formula	space group	system	method	remark	result	measured
triclinic NbS₂Br₂	P-1	two-dimensional structure, thickness of 2 layers	r2SCAN+D3(BJ)	-	⟨dNN⟩ 2.389 Å; vertical height h between the lowest and highest atoms 10.60 Å; mean interlayer spacing ⟨d⟩ 6.545 Å	-
Fe2C	Pnnm	(001) surface, 4.2 Å film	GGA-PBE	doubtful: it includes the strain energy of another functional's geometry	surface energy per unit area 2.68 J/m²	-
LiSrTiH6	F-43m	neutral Li vacancy, 36-atom cell, from the pure elements	PET-OMat-S+D3(BJ) (machine-learned potential)	-	defect formation enthalpy ΔHf 2.49 eV	-
Rh2O3	R-3c	-	r2SCAN+D3(BJ)	-	cell volume per atom 10.5 Å3/atom	-
Sc4InN5	C2/m	-	PET-MAD-S 1.6 (machine-learned potential)	-	formation energy from the elements -1.76 eV atom⁻¹	-
Bi2VAsO8	C2	Si substituting for Bi (site 2 of 2), 1 in 4	PBE0	-	calculated largest energy gap near the Fermi level 2.121 eV; calculated HOMO-LUMO energy gap ΔEHL 0.000 eV	-
Cu2HgSnS4	I-42m	Bi substituting for Sn, 1 in 4	GGA-PBE	doubtful: the moment doesn't fit the electron count, so bands are partly filled on this k-mesh	net spin magnetic moment per cell 0.501 μB; maximum site-projected spin moment 0.040 μB	-
triclinic triarsenic acid	P-1	two-dimensional structure, thickness of 2 layers	r2SCAN+D4	-	EA 4.03 eV	-
MgZnO2	P3m1	neutral Mg vacancy (site 2 of 3), 36-atom cell	WC	doubtful: the moment doesn't fit the electron count, so bands are partly filled on this k-mesh	net spin magnetic moment per cell 1.746 μB; maximum site-projected spin moment 0.424 μB	-
SrCuSb	P63/mmc	neutral Sr vacancy, 24-atom cell, from the pure elements	SevenNet-0 (machine-learned potential)	-	defect formation enthalpy ΔHf 2.99 eV	-
tetragonal La₃Ni₂B₂N₃	I4/mmm	(100) surface plane, 7.4-Å-thick slab	GGA-PBEsol	-	surface energy per unit area 1.60 J/m²	-
4H-ZnS	P63mc	(11-20) surface, 5.7 Å film	PBE0	-	calculated electronic band gap 4.60 eV	bulk ZnS (4H, P63mc): band gap = 3.85 eV